Simulation summary

Q: What does r²SCAN give for CoSn [#191] (CoSn-type phase, under pure shear stress on (0001) along [-12-10]) (remark: run without spin, though a magnetic state lies lower at the highest stress)?
A: The distance between the Co-Sn neighbours that the load stretches most (at 17.5% shear strain) is 2.822 Å, the distance between the Co-Sn neighbours that the load stretches most (at 21% shear strain) is 2.879 Å, the distance between the Co-Sn neighbours that the load stretches most (at 24.5% shear strain) is 2.938 Å, the distance between the Co-Sn neighbours that the load stretches most (at 28% shear strain) is 2.997 Å, the distance between the Co-Sn neighbours that the load stretches most (at 31.5% shear strain) is 3.057 Å and the distance between the Co-Sn neighbours that the load stretches most (at 35% shear strain) is 3.118 Å.

Task: estimate the rev-vdW-DF2 result for SiH₃ on Si-terminated Mo₃Si(110) with 17.7 Mo atoms per nm² preadsorbed (1.35 nm² of surface per periodic cell) (remark: this method missed its lab check on clean surfaces; an adsorbed state may be short-lived).
Answer: formation energy (against SiH4(g) and H2(g)) -1.20 eV and change in adsorption energy from the clean surface (positive if weaker) -0.03 eV

Task: estimate the transition-state theory with Eckart tunneling on ωB97M-V//ωB97X-D3(BJ) result for the vapor-phase ligand metathesis of Nb(CH₃)₃F₂ with Al(CH₃)₃ giving Nb(CH₃)₄F and Al(CH₃)₂F (remark: not checked against measurements).
Answer: log10 of the rate constant in cm³ molecule⁻¹ s⁻¹ (100 °C, high-pressure limit) -17.7, log10 of the rate constant in cm³ molecule⁻¹ s⁻¹ (200 °C, high-pressure limit) -17.1, log10 of the rate constant in cm³ molecule⁻¹ s⁻¹ (300 °C, high-pressure limit) -16.7 and log10 of the rate constant in cm³ molecule⁻¹ s⁻¹ (400 °C, high-pressure limit) -16.4

Q: What does r²SCAN give for Hf-site Si adjacent to Hf-site W in monoclinic hafnium(IV) oxide (charge 0, C1 symmetry, local vibrational mode: the 2nd highest of 2, mainly a stretch of O-Si) (remark: its lab check passed, but had no case like this; may lie within the host's longitudinal optical band)?
A: The harmonic wavenumber is 859 cm-1, the harmonic wavenumber (³⁰Si in place of ²⁸Si at the defect's Si) is 852 cm-1 and the harmonic wavenumber (¹⁸O in place of ¹⁶O at an O 1.66 Å from the defect's Si) is 832 cm-1.

Q: What does r2SCAN+rVV10 give for the etch step (*O)3SiF + HF(g) + NH3(g) → (*O)2SiF2 + *OH + NH3(g) (HF breaking the Si-O back bond, with NH3 as the proton's relay) on α-quartz SiO₂(10-10) with 7.6 vicinal silanols per nm² (computational cell spanning 1.31 nm² in the surface plane) (remark: not checked against measurements; the reference surface relaxed to a lower form)?
A: The reaction energy (from the separated reactants to the separated products) is 0.02 eV, the reaction energy (from the separated reactants to the separated products, at the best site found) is -0.42 eV and the reaction energy (from the separated reactants to the adsorbed products, before desorption) is -0.43 eV.

Q: What does r²SCAN give for amorphous La₂O₃ with one added Ca atom (charge state +2, averaged over cells) (remark: a learned potential made the glass)?
A: The Bader charge of Ca (at the transition state of migration) is 1.52 e, the net spin moment (at the transition state of migration) is 0.0 μB, the distance from Ca to its nearest atom (at the transition state of migration) is 2.20 Å and the strain energy of the glass (at the transition state of migration) is 3.68 eV.

Task: estimate the HSE06 ΔSCF on r2SCAN geometries result for an In atom (with a share of the trapped electrons; neighbours O at 2.11, 2.14, 2.20 and 2.38 Å; nearest metal Ga at 2.75 Å; 5.27 Å from the defect) at interstitial H (charge -1; as a hydroxyl; nearest metals Zn at 2.4 Å, Zn at 2.4 Å, Zn at 2.4 Å, Ga at 2.6 Å and In at 2.7 Å) in amorphous In-Ga-Zn-O (In:Ga:Zn = 5:1:6) (remark: not checked against measurements; a learned potential made the glass; it may ionize in a larger cell; metals trap two of the electrons, and in HSE06 such forms are almost never as stable as charge +1; includes a lasting rearrangement of the glass; without the cell's charged background, about 0.2 eV higher per unit of positive charge).
Answer: core-level In 3d binding-energy shift (relative to its element's mean in the defect-free film) -0.63 eV

Task: estimate the r2SCAN on r2SCAN+rVV10 geometries result for a Cl atom (bonded to 3 Pt of the surface) of the adsorbed product of the step TaCl5 → TaCl4* + Cl* on clean Pt(111) (coverage = 0.94/nm2) (remark: the program warned about the relaxation's electronic state; the product may have lower forms).
Answer: Bader charge of Cl (ground state) -0.30 e, Bader charge of Cl (with the core hole, counting its charge) 0.04 e and adsorbate's gain of Bader electrons with the core hole (which overstates the charge transfer) 0.71